First-principles data

In3AlPNSb2 (Pmm2) (1 + 1 superlattice) was studied in DFT-PBEsol, where its average distance from P to its 2 nearest neighbors equals 2.501 Å.